r2SCAN+U predicts that MnBi25O40 in C2 has an absolute difference between majority- and minority-spin VBM energies of 0.00 eV and an energy of the other spin channel's band edge above the conduction band minimum of 0.19 eV.
r2SCAN+rVV10 predicts that C26H26Br2O2P2 in P-1 has an avg. Bader charge (C) of -0.19 e, an avg. Bader charge (H) of 0.12 e, an avg. Bader charge (P) of 3.13 e, an avg. Bader charge (O) of -1.45 e and an avg. Bader charge (Br) of -0.72 e.
r2SCAN+rVV10 predicts that K2Fr2OI2 in I4/mmm has a hole eff. mass (ab plane) of 11 m₀ and a m*_h,∥c of 2.5 m₀.
r2SCAN gives In5Rh6La in Cmmm a 400–700 nm absorption cross section per volume of a sphere in water in the small-particle limit of 14 μm²/μm³ and a 700–1350 nm absorption cross section per volume of a sphere in water in the small-particle limit of 5.3 μm²/μm³.